Computed values

Mg2BeZnSe4 (space group I-42m) by hybrid DFT (HSE06) → mass density 3.964 g/cm3, average nearest-neighbor distance 2.366 angstrom, a-axis lattice constant 5.653 angstrom, lattice parameter c 11.51 angstrom, mean distance between the beryllium site and the 4 closest atoms 2.265 angstrom
Ba<sub>2</sub>La<sub>2</sub>O<sub>2</sub>Se<sub>2</sub>S (space group C2/m, No. 12) by DFT (r2SCAN) → mass density 5.255 g/cm3, average nearest-neighbor distance 2.546 angstrom, a-axis lattice constant 14.15 angstrom, cell length b 4.291 angstrom, lattice parameter c 9.758 angstrom, angle between the a and c axes of the conventional cell 124.3 deg